DFT results

normal Al-Sn bond close to the amorphous Al2O3/SnO(001) interface, 0.7 Å into the SnO from interface 1, total charge 0, reaction: Al-Sn + HCl → Al-Cl + H-Sn by r2SCAN+rVV10 (remark: one path at one site in one model; not checked against measurements) → ΔEIS vs. neutral site + HCl(g) -0.15 eV, transition-state energy relative to the isolated neutral site and gas-phase HCl 0.94 eV, relative energy of the final state (zero: separated neutral site and HCl gas molecule) 0.24 eV